With r2SCAN+rVV10 on rev-vdW-DF2 geometries, we obtain for an ordered monolayer of the carboxylic acid C13H23F3O2 (R-COOH → RCOO* + ½ H2, R = 12,12,12-trifluorododecyl) on bare Co(0001) (3.17 molecules per nm², 1 per cell) (remark: not checked against measurements) a reaction energy per molecule (from the uncoated surface and the gas, negative if favourable) of -2.00 eV and a work function of the uncoated surface of 5.11 eV.
Calculations on an O atom (bonded to 4 Zn; 3.86 Å from the defect) at an O vacancy (charge 0; the missing O was bonded to 1 In, 1 Ga and 2 Zn; nearest metals Ga at 1.4 Å, Zn at 1.6 Å, Zn at 1.7 Å, In at 2.7 Å and Zn at 3.3 Å) in amorphous In-Ga-Zn oxide (In:Ga:Zn = 5:1:6) with LAK on r2SCAN geometries (remark: such values missed their lab check; a learned potential made the glass; the sign means little, as η is near 1) yield a quadrupole coupling C_Q of ¹⁷O of 1.51 MHz.